Crystal	Case	Method	Remark	Result
aqueous conversion of [Zr(HPO4)(OH)(H2O)4]⁺ (pentagonal bipyramidal, singlet, ligand bound by 2 phosphoryl O, protonated at phosphoryl O) to [Zr(H2PO4)(OH)2(H2O)4]⁺ (pentagonal bipyramidal, singlet, ligand bound by 1 phosphoryl O, protonated at phosphoryl O ×2)	balanced by liquid water; ligand, in any protonation state: phosphate	PBE0-D3(BJ)/SMD//B3LYP-D4 with no outer waters	not checked against measurements	ΔG⦵ at 25 °C 12.3 kJ/mol
GaN(0001) carrying 3 Cl per 4 outermost Ga	one impact of a neutral 35 eV Ar atom, incident along the normal, aimed at a point 0.1 Å from the highest atom, which is Cl, on a line that passes 0.13 Å from Cl 2.1 Å above the top and 0.40 Å from Ga at the top, slab at 0 K	r2SCAN molecular dynamics	one trajectory, not a mean	maximum depth d_max of Ar below the topmost host atom (negative above it) -3.11 angstrom; minimum over time of the distance from the projectile to the nearest Cl atom 1.48 angstrom; minimum over time of the distance from the projectile to the nearest Ga atom 3.25 angstrom; maximum recoil energy of any N target atom 2.06 eV; maximum recoil energy of any Ga target atom 20.64 eV; maximum recoil energy of any Cl target atom 16.14 eV
A-La2O3	Ge_La–N_O complex, charge +3, spin 1/2, on the O site with 4 La at a mean 2.39 Å, about C1 symmetry, nucleus: N with 1 O at 1.35 Å, 1 Ge at 1.91 Å and 2 La at 2.71 to 2.86 Å, part of the defect and with the most spin	r2SCAN on HSE06 geometries	-	∫(ρ↑ − ρ↓) dV over the atom's Voronoi cell 0.624 electrons
baddeleyite-type HfO2	Al_Hf–Al_Hf complex, net spin 1 μB at charge -1 and 0 μB at charge -2, in a metastable form at charge -2	HSE06	one charge is never the lowest (negative U); one vibration describes it poorly; the host also self-traps holes; from an extrapolated curve; such barriers missed their lab check, and real ones can be far lower	classical hole trapping barrier from configuration-coordinate potential energy curves, defect charge -2 before capture 0.00 eV; Marcus barrier for valence-band hole capture by the -2 charge state 0.01 eV
H3O⁺-mediated Si–O bond hydrolysis in Si(OH)3–OSiH3 (SiO2 cluster model) in aqueous solution	4 further explicit waters, etchant at 1 mol/L, associative path	r2SCAN-D4/SMD//B3LYP-D4	this method missed its lab check; probably too high, as the hydronium must stay beside the bond	ΔG_RC relative to isolated reactants (T = 25 °C) 19.7 kJ/mol; ΔG of the first intermediate (adduct) vs. separated reactants at 25 °C 59.0 kJ/mol; free energy of intermediate 2 (an adduct) with respect to the isolated reactants at 25 °C 76.7 kJ/mol; Gibbs free energy of the third transition state (Si–O cleavage with 2 H transfers) relative to the separated reactants at 25 °C 74.9 kJ/mol; ΔG of the product complex vs. separated reactants (25 °C) 36.1 kJ/mol
diffusion of the pair of substitutional Al and a vacancy on Si sites along the (114)[1-10] symmetric tilt grain boundary in C11b MoSi2	-	RPBE	not checked against measurements	migration energy barrier in the [1-10] direction 2.03 eV; migration energy barrier in the [22-1] direction 3.22 eV; migration barrier along the easiest direction, referenced to bulk 1.48 eV; migration barrier in the easiest direction minus the bulk's, plus the segregation energy -0.82 eV
gas-phase protolysis Ni(CH2CHCH2)Cp + HBr → Ni(CH2CHCH2)Br + CpH	-	r2SCAN-D4//ωB97X-D3(BJ)	the same calculation in ωB97M-V missed its lab check on activation energies; the saddle lies below the separated products	ΔH‡(298 K) relative to separated reactants on the singlet surface 21.5 kJ/mol
amorphous In-Ga-Zn-O (In:Ga:Zn = 4:1:1)	O atom (bonded to 3 In; to 3 In and 1 Ga without the defect; 2.87 Å from the defect) at an O vacancy with one H 4.2 Å away (charge -1; as H on metal; the missing O was bonded to 1 In and 2 Ga; the metals nearest to the vacant site are Zn at 1.7 Å, In at 1.8 Å, In at 2.3 Å, In at 2.4 Å and Ga at 3.5 Å)	r2SCAN	such values missed their lab check; a learned potential made the glass; metals trap two of the electrons, and in HSE06 such forms are almost never as stable as charge +1; the sign means little, as η is near 1	¹⁷O QCC (C_Q) 3.12 MHz; EFG asymmetry parameter η 0.91
SiHCl2/Si-terminated NiSi2(111) with an Cl precoverage of 8.7 nm⁻²	1.15 nm² cell	optB88-vdW//rev-vdW-DF2	the same calculation in rev-vdW-DF2 missed its lab check on clean surfaces; the surface itself rearranges; an adsorbed state may be short-lived	formation energy relative to HCl(g), SiH4(g) and H2(g) -1.00 eV; ΔE_ads relative to the clean surface (positive = weaker adsorption) 1.54 eV
monoclinic (P21/c) ZrO2 with La on 6.25% of the cation sites and Ta on 6.25% of the cation sites	clamped to the polar phase's (001) plane at -2% biaxial strain, in its own lowest orientation, one quasi-random Zr28La2Ta2O64 cell	r2SCAN+rVV10	not checked against measurements	energy above the polar Pca2_1 film -6.4 meV per formula unit
amorphous In-Ga-Zn-O (In:Ga:Zn = 3:1:1)	Zn atom (bonded to 4 O; 2.98 Å from the defect) at an O vacancy with one H 3.6 Å away (charge -1; as H on metal; the missing O was bonded to 2 In and 1 Zn; the metals nearest to the vacant site are In at 1.6 Å, In at 2.1 Å, In at 2.2 Å, Zn at 2.6 Å and Zn at 3.1 Å)	r2SCAN	such values missed their lab check; a learned potential made the glass; it may ionize in a larger cell; metals trap two of the electrons, and in HSE06 such forms are almost never as stable as charge +1	C_Q(⁶⁷Zn) 20.8 MHz; EFG asymmetry parameter η 0.89
Si(100)-(2×1) with one OH and one H coadsorbed on each dimer in a non-alternating arrangement along the row	N atom (bonded to 2 C and Hf; one of 4 alike) of intact adsorbed Hf(NEtMe)4, coverage 0.42 per nm²	r2SCAN+rVV10	the surface is metastable, as it has a lower form; at best metastable, as a reacted form is lower	bonded N–C distance 1.45 angstrom; bonded N–Hf distance 2.02 angstrom; vertical position with respect to the top non-H surface atom prior to adsorption 4.4 angstrom